r²SCAN+rVV10 run on Ba2Ag3SnBi4 [P-4m2] finished: interband ε_2 at 0.5 eV = 31, interband ε_2 at 0.75 eV = 16, interband ε_2 at 1 eV = 12, interband ε_2 at 1.25 eV = 14, interband ε_2 at 1.5 eV = 16, interband ε_2 at 2 eV = 20
DFT-HSE06 run on C16H20Cu2MgN2O22 [P-1] finished: computed band gap = 3.60 eV